Computed values

[r²SCAN] cotunnite HfO2 (Pnma): lowest zone-center optical phonon frequency (negative if imaginary) = 83.10 cm-1, mean high-frequency relative permittivity = 5.317, static refractive index n(0) averaged over directions = 2.306 [experiment: HfO2 (phase not stated): electronic permittivity 4 (from refractive index squared), refractive index 1.95 (infrared)]
[r²SCAN] trigonal Li2BaCaSb2 (P-3m1, no. 164): computed min. direct gap = 1.127 eV